First-principles data

Calculations on Mg<sub>2</sub>Nb<sub>2</sub>O<sub>7</sub> (C2/m) with HSE06 yield a calculated band-gap energy of 4.95 eV.
With r2SCAN, we obtain for RbLiMoO<sub>4</sub> (P31c) a calculated band-gap energy of 4.92 eV.